Relaxed structures from a DFT study of an O vacancy holding one H in amorphous In-Al oxide (In:Al = 2:1)

They can include metastable forms and reference structures, such as a clean host or a free molecule. Learned potentials proposed many of the starting structures, and made any amorphous part.

A periodic cell (Al20HIn40O89, charge +1), relaxed in r2SCAN:
150
Lattice="12.3794 0 0 0 12.3794 0 0 0 12.3794" pbc="T T T"
O 0.986 5.373 0.1
In 10.905 8.511 0.058
O 9.828 10.361 0.232
Al 6.311 12.282 0.219
O 1.139 2.272 0.337
O 8.79 7.63 0.281
O 4.563 12.341 0.288
In 7.94 9.517 0.412
O 4.136 5.416 0.451
In 2.44 4.069 0.635
In 11.304 5.39 0.681
O 6.119 7.68 0.852
In 1.947 8.977 1.291
H 6.551 1.81 1.437
O 7.43 0.292 1.502
In 9.595 1.145 1.558
O 11.348 3.407 1.631
O 11.626 0.599 1.673
In 3.92 1.484 1.741
O 5.973 2.564 1.705
In 7.777 6.338 1.72
O 2.204 0.111 2.039
O 11.222 7.447 2.11
O 0.209 9.902 2.148
O 3.827 9.997 2.067
O 9.621 5.43 2.184
O 7.134 10.077 2.249
O 8.644 2.897 2.333
In 0.573 2.059 2.48
O 2.657 3.014 2.507
In 5.565 8.744 2.805
O 6.67 4.916 2.909
Al 7.723 11.569 2.879
Al 7.05 3.229 2.989
Al 10.157 3.683 2.97
O 1.671 8.032 3.1
Al 3.267 11.385 3.064
In 11.565 11.433 3.108
O 9.434 12.028 3.092
O 4.64 0.147 3.165
O 4.363 6.937 3.27
Al 12.272 8.462 3.279
O 7.202 7.458 3.362
Al 10.503 6.433 3.527
O 11.025 4.809 4.014
O 1.871 5.408 3.995
Al 5.577 5.842 3.956
Al 2.715 6.936 3.955
O 10.351 2.26 4.144
O 11.188 9.616 4.239
O 0.151 0.565 4.375
O 0.57 3.201 4.365
O 6.845 2.389 4.525
O 12.032 7.026 4.466
O 7.183 12.061 4.477
In 2.811 3.612 4.602
Al 0.25 5.051 4.635
O 4.786 4.422 4.729
O 2.722 10.937 4.689
O 5.441 9.452 4.802
In 5.278 0.9 4.959
O 9.481 6.8 4.96
Al 7.877 7.496 5.017
In 8.836 0.959 5.075
O 8.335 9.216 5.214
O 3.232 1.634 5.304
Al 11.831 2.032 5.27
O 6.382 6.439 5.439
Al 9.975 9.812 5.475
O 2.969 7.367 5.635
In 1.714 0.086 5.775
In 3.749 9.287 5.921
O 9.767 11.491 5.889
In 6.866 10.508 5.955
In 6.208 3.842 6.175
O 0.112 5.241 6.42
O 10.505 1.46 6.514
In 11.293 7.102 6.5
O 8.214 3.882 6.65
O 5.395 11.893 6.564
O 2.638 4.217 6.721
O 0.544 2.084 6.763
O 0.128 11.452 6.855
O 5.325 2.14 7.002
O 10.567 9.121 7.003
O 7.82 0.971 7.117
Al 6.053 6.878 7.119
Al 10.877 12.146 7.081
In 2.067 6.194 7.178
O 7.785 7.319 7.231
O 0.7 7.777 7.282
In 3.201 2.384 7.461
O 4.993 8.151 7.558
O 2.858 9.882 7.641
Al 6.161 0.705 7.651
O 2.434 0.468 7.789
In 8.673 5.472 7.808
In 9.179 2.404 7.874
O 5.956 5.271 7.856
In 0.721 9.679 7.857
O 7.581 10.248 7.895
In 0.064 3.751 8
In 8.985 8.694 8.335
O 10.248 6.805 8.372
O 10.357 4.097 8.462
O 10.837 12.333 8.817
O 3.12 6.154 9.043
In 3.373 11.412 8.993
In 0.597 0.51 9.111
O 5.512 0.11 9.205
O 3.9 2.972 9.328
O 0.126 5.437 9.336
In 3.828 8.146 9.302
In 4.749 4.884 9.548
O 1.193 10.88 9.503
O 0.332 2.476 9.633
O 8.157 2.473 9.681
In 6.724 10.594 9.743
Al 10.738 5.577 9.8
O 1.788 8.382 9.876
O 8.703 5.562 9.957
O 4.574 9.996 10.058
O 7.972 8.818 10.206
O 8.414 11.842 10.406
O 11.517 9.599 10.548
O 2.725 0.396 10.554
In 4.482 1.486 10.663
O 5.386 6.9 10.66
In 10.454 11.358 10.739
Al 8.135 1.119 10.777
In 0.979 6.654 10.78
Al 0.935 9.634 10.852
In 7.518 6.936 11.019
O 12.069 0.294 11.247
In 8.672 3.827 11.214
O 10.705 4.193 11.278
O 11.098 6.668 11.293
O 6.548 1.282 11.529
In 11.768 2.402 11.521
O 9.411 1.736 11.911
O 6.395 10.639 11.929
O 2.003 10.52 12.077
In 5.585 3.994 12.181
O 0.632 8.308 12.189
In 4.182 10.276 12.184
In 1.506 0.158 12.348
O 3.524 8.264 12.338
O 3.896 2.664 12.356
O 7.449 5.076 12.374
Al 4.719 7.017 12.368

A periodic cell (Al20HIn40O89, charge +1), relaxed in HSE06:
150
Lattice="12.3794 0 0 0 12.3794 0 0 0 12.3794" pbc="T T T"
In 10.907 8.488 0.039
O 1.004 5.369 0.097
O 9.82 10.306 0.216
Al 6.318 12.282 0.218
O 1.136 2.277 0.338
O 8.763 7.597 0.251
O 4.574 12.345 0.291
O 4.137 5.445 0.442
In 7.926 9.488 0.399
In 2.454 4.079 0.641
In 11.333 5.373 0.7
O 6.119 7.704 0.844
In 1.946 8.987 1.292
H 6.558 1.871 1.371
O 7.444 0.29 1.49
In 9.593 1.167 1.58
O 11.611 0.624 1.714
In 3.936 1.506 1.726
O 5.982 2.602 1.675
O 11.366 3.431 1.685
In 7.777 6.296 1.668
O 2.216 0.143 2.012
O 11.227 7.454 2.114
O 3.819 10.021 2.051
O 9.637 5.436 2.183
O 0.243 9.926 2.194
O 7.152 10.071 2.245
O 8.652 2.901 2.374
In 0.575 2.079 2.479
O 2.671 3.029 2.499
In 5.528 8.778 2.765
O 6.703 4.931 2.938
Al 7.73 11.572 2.866
Al 7.04 3.236 2.989
Al 10.163 3.691 3.009
Al 3.264 11.413 3.042
O 1.66 8.005 3.07
In 11.569 11.442 3.123
O 9.437 12.038 3.097
O 4.633 0.175 3.154
O 4.369 6.971 3.289
O 7.13 7.436 3.279
Al 12.268 8.469 3.279
Al 10.511 6.443 3.531
Al 2.709 6.931 3.941
O 1.863 5.404 3.993
Al 5.634 5.92 3.967
O 11.016 4.826 4.054
O 10.339 2.268 4.193
O 11.154 9.62 4.223
O 0.15 0.557 4.397
O 0.57 3.195 4.358
O 6.779 2.404 4.514
O 12.019 7.049 4.488
O 7.199 12.058 4.47
In 2.845 3.641 4.591
O 4.803 4.517 4.739
Al 0.255 5.031 4.655
O 2.724 10.954 4.657
O 5.429 9.469 4.777
In 5.267 0.905 4.948
O 9.445 6.829 4.913
Al 7.868 7.533 4.853
In 8.866 0.909 5.085
O 8.301 9.197 5.24
O 3.224 1.651 5.291
Al 11.837 2.026 5.283
O 6.458 6.555 5.469
Al 9.958 9.781 5.476
O 2.922 7.383 5.615
In 1.722 0.06 5.765
In 3.753 9.265 5.902
In 6.841 10.513 5.945
O 9.762 11.456 5.91
In 6.179 3.826 6.166
O 0.137 5.253 6.436
O 10.502 1.423 6.539
In 11.343 7.112 6.53
O 5.396 11.905 6.538
O 8.169 3.892 6.703
O 2.654 4.219 6.7
O 0.528 2.117 6.768
O 0.133 11.416 6.828
O 5.307 2.131 6.993
O 10.52 9.074 6.996
O 7.811 0.973 7.102
Al 10.891 12.112 7.085
In 2.105 6.194 7.173
Al 6.019 6.858 7.16
O 0.728 7.777 7.34
In 3.175 2.373 7.428
O 4.904 8.11 7.547
Al 6.152 0.706 7.633
O 2.858 9.979 7.555
O 7.663 7.217 7.655
O 2.406 0.469 7.782
O 5.759 5.221 7.757
In 8.719 5.455 7.835
In 0.783 9.69 7.844
In 9.159 2.399 7.86
O 7.537 10.222 7.886
In 0.052 3.751 8.012
In 8.958 8.688 8.341
O 10.283 6.78 8.366
O 10.36 4.064 8.469
O 10.882 12.262 8.82
In 3.386 11.415 8.971
In 0.599 0.484 9.114
O 3.096 6.133 9.069
O 5.514 0.104 9.186
O 3.85 2.912 9.304
O 0.128 5.408 9.371
In 3.876 8.1 9.365
In 4.694 4.814 9.497
O 1.216 10.866 9.502
O 0.335 2.444 9.618
O 8.194 2.468 9.696
In 6.738 10.612 9.747
Al 10.751 5.572 9.822
O 1.838 8.374 9.906
O 8.756 5.547 9.994
O 4.577 10.001 10.041
O 8.008 8.861 10.238
O 8.44 11.853 10.406
O 2.752 0.365 10.562
O 11.541 9.595 10.563
In 4.481 1.48 10.655
O 5.405 6.945 10.66
In 10.466 11.333 10.749
Al 8.145 1.12 10.793
In 0.988 6.652 10.78
Al 0.954 9.624 10.856
In 7.529 6.946 10.952
In 8.708 3.815 11.226
O 12.068 0.289 11.264
O 10.733 4.17 11.31
O 11.118 6.648 11.317
O 6.544 1.276 11.514
In 11.801 2.395 11.494
O 9.394 1.75 11.941
O 6.398 10.644 11.925
In 5.546 4.043 12.099
O 1.997 10.526 12.087
O 0.638 8.305 12.195
In 4.171 10.3 12.157
In 1.518 0.165 12.339
O 3.899 2.675 12.344
O 7.429 5.029 12.344
O 3.541 8.293 12.346
Al 4.731 7.043 12.362
